Calculations on the reaction Al(CH3CH(CH2)CH3)(CH3)* → Al(CH3)* + CH3CH(CH2)CH3* on Al-terminated Al3Ta(110) with optB88-vdW//rev-vdW-DF2 (remark: the same calculation in rev-vdW-DF2 missed its lab check; no saddle was found on the path; the top lies below the separated reactants or products) yield an energy of the highest point on the proposed path relative to the adsorbed reactant of 0.08 eV.
With HSE06 on r2SCAN geometries, we obtain for an In atom (bonded to 5 O; to 6 O without the defect; 3.08 Å from the defect) at an O vacancy holding two H (charge 0; as two H on metals; the missing O was bonded to 4 In; nearest metals In at 2.0 Å, In at 2.1 Å, In at 2.9 Å, In at 3.2 Å and In at 3.6 Å) in amorphous In2O3 (remark: such values missed their lab check, which had only other elements; a learned potential made the glass; the structure isn't a minimum in HSE06) a C_Q (e²qQ/h) of ¹¹⁵In of -230 MHz.
With rev-vdW-DF2, we obtain for NH3 adsorbed on Ni/Si-terminated NiSi(010) (axes b < a < c) (remark: this method missed its lab check) a ΔE_ads (negative for stable adsorption) of -1.11 eV.
With r2SCAN+rVV10, we obtain for the etch step (*Si)(*SiH)2SiH + NH3(g) → (*SiH)2SiH(NH2) + *SiH (NH3 breaking the Si-Si back bond) on hydrogen-terminated silicon (110) with one Si-H bond per top-layer atom (simulation cell of 1.25 nm²) (remark: not checked against measurements) a pre-reaction adsorption energy (negative = favorable) of -0.14 eV, a reaction energy from separated reactants to product of 0.21 eV and a ΔE_r for the best of the sites examined (separated reactants to product) of 0.16 eV.